Neutral Ta_Hf (site 6 of 7) in Hf7TaC6N2 in #8 (48-atom supercell, referenced to the pure elements) was studied in PBEsol, where its E_form equals 0.62 eV.